{"formula": "MnP-type platinum monogermanide", "case": "(001) slab, 9.3-Å-thick slab", "xc": "GGA-PBE", "work function [eV]": 4.63}